Computed values

Task: estimate the spin-polarized r²SCAN+rVV10 on geometries relaxed without spin result for a wurtzite-phase Al0.67Sc0.33N(0001) layer between two platinum (111) contacts held at the same potential (8 cation planes thick, ordered alloy with zigzag chains of the rarer cation, fcc Pt strained to fit the film, single domain, with 1 N added for each outermost cation at its top interface, polarized away from the top interface) (remark: not checked against measurements; an interface reacted; includes any change in the interface's reconstruction).
Answer: formation energy with respect to the stoichiometric interface and N2 at 0 K, without corrections 1.43 eV per N added